1. Y₂Rh₂Zn (Immm): PBEsol bulk modulus 116 GPa
2. Ca₈Mg₂Rh(001) slab (C2/m), t_film = 6.7 Å: HSE06 work function 3.03 eV
3. KLiTlSb(112̄0) slab (R3m), t_film = 7.1 Å: N12 electron affinity 2.86 eV
4. ordered Sc₀.₂₅In₀.₅Al₀.₂₅N (R3m), Hg_Al, 1 out of 4: PBEsol calculated widest gap near the Fermi level 0.595 eV, calculated gap between filled and empty levels 0.000 eV
5. CaAgGe₂(010) slab (P2₁/m), t_film = 8.5 Å: HISS density of states within about 0.2 eV of the Fermi level 0.388 states/eV per atom
6. HfIrCoAl(110) slab (F4̄3m), t_film = 6.5 Å: PBEsol surface energy 2.17 J/m2
7. ordered Hf₀.₇₅Ti₀.₂₅S₂ (R3̄m), sheet, 1-layer-thick film: r²SCAN+SOC ionization potential 6.46 eV
8. Ti₄AuZn(110) slab (P4/mmm), t_film = 6.4 Å: r²SCAN+SOC work function 4.24 eV
9. AuAg15In4 (P4/mmm), Si substituting for In (site 2 of 2), 1 in 8: LDA density of states within about 0.4 eV of the Fermi level 0.302 states/eV per atom
10. R-Nb₂O₅(010) slab, t_film = 5.7 Å: HSE06 calculated smallest direct gap 4.171 eV [measured: bulk Nb2O5 (orthorhombic, Pbam): band gap 3.5 eV]
11. Fe₂CoGaC (P2/m), B_C, 1 out of 6: PBEsol density of states within about 0.4 eV of the Fermi level 0.933 states/eV per atom, spin polarisation near the Fermi level -36.06 %, net spin moment of the cell 13.09 μB, largest spin moment on one atom 1.060 μB
12. Cu₄Al (P3̄m1): HSE12s density of states within about 0.2 eV of the Fermi level 0.215 states/eV per atom
13. Ba₈Sr₆Ir (R3̄), Rb_Ba (12-fold site), 1 out of 16: r2SCAN density of states within about 0.4 eV of the Fermi level 1.208 states/eV per atom
14. ordered VCl₁.₅Br₁.₅ (P6̄2m), Mg_V, 1 out of 6: HSE06+D3(BJ) net spin moment of the cell 9 μB, largest spin moment on one atom 1.919 μB
15. ordered Sr₂.₅Ca₀.₅Sn₅ (Amm2): SevenNet-0 (machine-learned potential) bulk modulus 28 GPa
16. BaRa₂Al₃Si₃H₃ (R3): SCAN0 (remark: doubtful: it includes the strain energy of another functional's geometry) energy of mixing from RaAlSiH and BaAlSiH in the P3m1 structure 1.829 meV/atom
17. SrCu (Pnma), neutral Srᵢ, supercell size: 32 atoms: PBEsol density of states within about 0.4 eV of the Fermi level 0.586 states/eV per atom
18. LaAuAsH(112̄0) slab (P3m1), t_film = 6.5 Å: HSE06 electron affinity 3.71 eV
19. CsRbHOCl(010) slab (Cm), t_film = 8.6 Å: HSE06 ionization potential 4.89 eV
20. Fe₂Ge, (10-10) film, thickness of about 11 Å, with substitution of the outermost Fe by Co: HSE06 (remark: doubtful) work function 4.47 eV
21. HfSnTe₄ (P3m1): TM density of states within about 0.4 eV of the Fermi level 0.328 states/eV per atom
22. NiCu₄Al₂(010) slab (Cm), t_film = 3.6 Å: r2SCAN calculated band gap 0.00 eV
23. RuIr (P-6m2), (11-20) surface, 6.8 Å film: PBEsol work function 4.73 eV
24. Ba₄SrCaO₆ (C2/m): PBEsol elastic Debye temperature 340.6 K